DFT results

AM05 gives RbKH2I4 [I422] a CBM effective mass of 0.31 m0.
rVV10 predicts that CrAlSe3 [Cmc21] has a CBM effective mass of 0.76 m0.
optB88-vdW gives cubic LiZrRhSn [F-43m] a CBM effective mass of 2.75 m0.
r2SCAN gives triclinic BaVSn2F8 [P-1] a CBM effective mass of 0.72 m0.
PBEsol predicts that cubic Ba2MgSeO6 [Fm-3m] has a CBM effective mass of 0.29 m0.
r2SCAN gives Rb4IrO4 [I4/m] (remark: not the ground state; doubtful) a CBM effective mass of 3.87 m0.
HISS gives In2TeSe [Cm] a CBM effective mass of 0.21 m0.
LDA predicts that monoclinic RbKOsO2F4 [Cm] has a CBM effective mass of 3.93 m0.
PBEsol predicts that tetragonal SrPbSe2 [P4/mmm] has a CBM effective mass of 0.13 m0.
LDA predicts that NaAlSnPbO6 [R3] has a CBM effective mass of 0.27 m0.
r2SCAN gives rhombohedral ScAsO3 [R3m] a CBM effective mass of 1.16 m0.
HSE06 gives FrAgS [Cmcm] a CBM effective mass of 0.37 m0.
r²SCAN+D3(BJ)+SOC predicts that trigonal CsHgInCl6 [P312] has a CBM effective mass of 0.76 m0.
vdW-DF2 gives a sheet of Ge2ZrF8 [C2/m] (3 layers) (remark: doubtful) a CBM effective mass of 1.72 m0.
r2SCAN gives monoclinic CuGaOS [P21/c] a CBM effective mass of 0.17 m0.
PBEsol predicts that monoclinic Ge2PN3 [P21] has a CBM effective mass of 0.60 m0.
r2SCAN predicts that SrCaCu4O4 [I-4m2] has a CBM effective mass of 0.34 m0.
LDA (VWN) gives tetragonal Ba2Sr2S3O [I4/mmm] a CBM effective mass of 0.44 m0.
r²SCAN+rVV10 predicts that a sheet of Hf2S3Se [Pm] (2 layers) (remark: doubtful) has a CBM effective mass of 0.44 m0.
MS0 predicts that Tl2AlGaSe4 [I-42m] has a CBM effective mass of 0.31 m0.
PBEsol predicts that MgCdAgInS4 [Cm] has a CBM effective mass of 0.12 m0.
r2SCAN predicts that monoclinic ordered Hf0.25Ti2.75N4 [Pm] has a CBM effective mass of 1.34 m0.
PBEsol gives tetragonal BaSrMgS2I2 [I4mm] a CBM effective mass of 0.45 m0.
HSE06 predicts that triclinic W2OsTe4 [P-1] has a CBM effective mass of 0.73 m0.
LDA predicts that trigonal BiGaTeO6 [P312] has a CBM effective mass of 0.48 m0.
r²SCAN+D3(BJ) gives monoclinic TiGeTe6 [C2/m] a CBM effective mass of 0.24 m0.
r2SCAN predicts that K2InGaS4 [Pc] has a CBM effective mass of 0.38 m0.
r²SCAN+D3(BJ) predicts that 2H-tin disulfide [P-3m1] has a CBM effective mass of 0.43 m0.
PBEsol predicts that tetragonal Na5AsO4Te [P4/nmm] has a CBM effective mass of 0.33 m0.
r2SCAN predicts that triclinic K4As3PH4 [P1] has a CBM effective mass of 0.45 m0.
BEEF-vdW gives monoclinic Ba3MoO6 [C2/m] a CBM effective mass of 0.87 m0.
r2SCAN gives monoclinic Pb3Zn2S5 [C2/m] a CBM effective mass of 0.23 m0.